single In adatom on the Al(111) surface by r²SCAN+rVV10 -> adatom–Al bond length (shortest) at the lowest-barrier diffusion transition state 2.82 Å, saddle-point height over the outermost atom of the clean surface, lowest-energy hopping path 2.27 Å, magnitude of the Hirshfeld atomic spin population N↑ − N↓ of the adatom at the easiest hop's saddle point 0.00 μ_B
SiFN(CH₃)₂ surface species on C54-TiSi₂(131) with Si and Ti in the outermost layer (axis lengths a < b < c) by RPBE//rev-vdW-DF2 (remark: the same calculation in rev-vdW-DF2 missed its lab check) -> formation energy, gas references CH₄, NH₃, SiH₄, HF and H₂ 0.00 eV